Simulation summary

formula & space group & case & theory & remark & defect formation energy [eV] \\
\hline
rhombohedral Li4PdCdIn2 & R3m & neutral Cd-on-Li antisite (Cd_Li) (site 2 of 4), 32-atom supercell, referenced to the pure elements & DFT-PBEsol & doubtful: it includes the strain energy of another functional's geometry & 0.12 \\